Calculated properties

PdNb$_2$S$_6$, two-dimensional (2D) nanosheet; GGA-PBE; a: 3.277 Å; unit-cell parameter b: 18.25 Å; nearest-neighbor distance averaged over all atoms: 2.416 Å; thickness d from the bottommost to the topmost atom: 3.667 Å; average distance between Nb and its 7 nearest neighbours: 2.514 Å
rhombohedral Zr$_2$Ti$_2$CN$_3$ (R3m, no. 160); GGA-PBEsol; near-Fermi-level density of states (DOS, window half-width ≈ 0.4 eV): 0.329 states/eV per atom
rhombohedral Hf$_2$CO (R$\bar{3}$m, no. 166), S$_{\mathrm{C}}$, 14.3% S; r²SCAN; near-Fermi-level density of states (DOS, window half-width ≈ 0.4 eV): 0.310 states/eV per atom
(010) oP10-iron tetraboride surface, 7.9 Å film; GGA-PBE (remark: doubtful: it includes the strain energy of another functional's geometry); surface energy γ: 3.53 J/m²
tetragonal Al$_2$BP$_3$ (I$\bar{4}$m2, no. 119); HSE06@PBE; calculated min. direct gap: 1.808 eV
orthorhombic magnesium silicon nitride, Al$_{\mathrm{Si}}$, 25% Al; PBE+D3; net μ$_{spin}$ per cell: 0.935 Bohr magnetons; largest single-site spin moment (m$_{max}$): 0.184 Bohr magnetons
1T-tin diselenide (P$\bar{3}$m1, no. 164), Ga$_{\mathrm{Sn}}$, 1 in 9; PBEsol0 (remark: doubtful); net μ$_{spin}$ per cell: 1 Bohr magnetons
FeCoTe2(100) slab (Imm2), 3.9 Å slab; GGA-PBEsol (remark: doubtful); magnetic moment: 0.41 μ_B/atom
monoclinic BAl$_3$N$_4$ (Pm, no. 6); GGA-PBEsol; average distance between B and its 4 nearest neighbours: 1.679 Å
α-LiSiNO, neutral V$_{\mathrm{N}}$, 32-atom cell; GGA-PBE; mean outward displacement of first-shell atoms from the defect site: -0.087 Å; displacement d$_{max}$ of the most displaced host atom: 0.385 Å
IrCo$_2$Ni, (100)-oriented film, about 10 Å thick ({100} on the underlying tetragonal axes); r²SCAN; magnetic moment: 1.34 μ_B/atom
(100) monoclinic ordered Ge$_{0.25}$Si$_{0.75}$ surface (C2/m, no. 12), 6.3 Å film, hydrogen-capped; AM05; calculated energy band gap: 1.34 eV
wurtzite InAs (P63mc), (10-10) surface, 11.2 Å film; GGA-PBEsol; ionization potential: 4.89 eV [lab value: InAs (F-43m): ionisation energy 5.3 eV (photoemission threshold)]
Ga2AlP2Sb (P3m1), (11-20) surface, 8.1 Å film; GGA-PBE; ionization potential: 5.04 eV
MgCd2SSe2 (Imm2), As substituting for S, under -1.2% of biaxial strain in the (001) plane (on the ordered crystal's own axes), 1 in 5; HSE; calculated maximum bandgap in the neighbourhood of the Fermi energy: 1.161 eV; largest single-site spin moment (m$_{max}$): 0.261 Bohr magnetons
HfSnGe2Si4O16 (C2); GGA-PBEsol (remark: doubtful: it includes the strain energy of another functional's geometry); formation energy: -2.43 eV/atom
orthorhombic Fe$_3$CoPd$_4$Ni$_4$ (Pmm2, no. 25), Mn$_{\mathrm{Fe}}$ (next to 4 Co, 4 Ni and 4 Pd), 16.7% Mn; LDA; near-Fermi-level density of states (DOS, window half-width ≈ 0.4 eV): 1.016 states/eV per atom; spin polarization P close to the Fermi level: -43.43 %; net μ$_{spin}$ per cell: 28.52 Bohr magnetons; largest single-site spin moment (m$_{max}$): 3.034 Bohr magnetons
rhombohedral ordered CdS$_{0.5}$Se$_{0.5}$ (R$\bar{3}$m, no. 166), As$_{\mathrm{S}}$, 25% As; GGA-PBE; a: 3.964 Å; cell parameter along the c axis: 39.70 Å; ⟨d⟩ from the doped site to its 6 NNs: 2.886 Å; atomic volume change ΔΩ/Ω$_0$: 1.339 %
(100) orthorhombic InAl$_2$As$_2$Sb surface (Imm2, no. 44), 8.4 Å film; GGA-PBEsol; surface energy γ: 0.60 J/m²
(100) orthorhombic ordered NiGe$_{0.5}$Si$_{0.5}$ surface (Pmn2$_1$, no. 31), 10.1 Å film; GGA-PBE (remark: doubtful: it includes the strain energy of another functional's geometry); surface energy γ: 1.77 J/m²
Ge3Si3N8 (C2); MACE-MPA-0 (machine-learned potential); bulk elastic modulus: 210 GPa
monoclinic In$_3$As$_2$P (Cm, no. 8); PET-OMat-S (machine-learned potential); atomic volume: 28.5 A^3/atom
orthorhombic WZrMo$_2$Se$_8$ (Pmm2, no. 25); PET-OMAD-S (machine-learned potential) (remark: doubtful: it includes the strain energy of another functional's geometry); formation energy: -0.75 eV/atom
AgGaSeTe (Cc), (010) surface, 8.6 Å film; HSE06@PBE; ionization potential: 5.88 eV